Computed values

PBEsol gives the (100) surface of LaRh2InSb (space group I4mm) (6.6 Å film) an E_surf of 1.2 J/m².
SevenNet-0 (machine-learned potential) predicts that the (001) surface of tetragonal ZnSb2O6 (space group P42/mnm) (4.7 Å thin film) has an E_surf of 1.8 J/m².